{"formula": "(10-10)-oriented Ba2SrS3 surface", "sg": "P-3m1, No. 164", "case": "3.8 Å film", "xc": "HSEsol", "theoretical lowest direct bandgap [eV]": 2.221}
{"formula": "(11-20)-oriented KBiTe2 surface", "sg": "R-3m, No. 166", "case": "9.0 Å film", "xc": "HSE12", "theoretical lowest direct bandgap [eV]": 2.246}
{"formula": "(11-20)-oriented Al4PAsSb2 surface", "sg": "P3m1, No. 156", "case": "6.2 Å film", "xc": "PBEsol", "theoretical lowest direct bandgap [eV]": 0.583}
{"formula": "(010)-oriented CuHgInTe3 surface", "sg": "Cm, No. 8", "case": "6.7 Å film", "xc": "PBEsol", "theoretical lowest direct bandgap [eV]": 0.703}
{"formula": "SrO3", "sg": "Aea2, No. 41", "xc": "HSE06", "theoretical lowest direct bandgap [eV]": 4.537}
{"formula": "Zn2Ge3O8", "sg": "C2/m, No. 12", "xc": "GW (G₀W₀@PBE)", "theoretical lowest direct bandgap [eV]": 4.358}
{"formula": "(11-20)-oriented KIrS2 surface", "sg": "R3m, No. 160", "case": "12.9 Å film", "xc": "HSE06", "theoretical lowest direct bandgap [eV]": 1.311}
{"formula": "ZnGeO3", "sg": "Pnma", "case": "(001) surface, 5.0 Å film", "xc": "HSE06", "theoretical lowest direct bandgap [eV]": 3.422}
{"formula": "TeAsCl", "sg": "P3m1, No. 156", "case": "two-dimensional crystal, 1 layer", "xc": "HISS", "theoretical lowest direct bandgap [eV]": 2.961, "hole effective mass mh* harmonically averaged over directions [m_e]": 0.802}
{"formula": "(010)-oriented Ga2Ti2O7 surface", "sg": "P21/c, No. 14", "case": "4.9 Å film", "xc": "GAM", "theoretical lowest direct bandgap [eV]": 2.805}
{"formula": "(100)-oriented MgSnO2 surface", "sg": "Ama2, No. 40", "case": "14.5 Å film", "xc": "HISS", "theoretical lowest direct bandgap [eV]": 3.395}
{"formula": "ScBi2SbTe6", "sg": "Pm, No. 6", "case": "two-dimensional crystal, 2 layers", "xc": "LDA", "theoretical lowest direct bandgap [eV]": 0.732}
{"formula": "(11-20)-oriented CaCu2S2 surface", "sg": "P-3m1, No. 164", "case": "11.5 Å film", "xc": "HSE06", "theoretical lowest direct bandgap [eV]": 2.260}
{"formula": "In4GaP4As", "sg": "I-4m2", "xc": "HSE06", "theoretical lowest direct bandgap [eV]": 1.307, "hole effective mass mh* harmonically averaged over directions [m_e]": 0.182}
{"formula": "β-SrCN2", "xc": "HSE06", "theoretical lowest direct bandgap [eV]": 5.350}
{"formula": "Cd2OTe", "sg": "I-42d, No. 122", "xc": "N12-SX", "theoretical lowest direct bandgap [eV]": 0.659}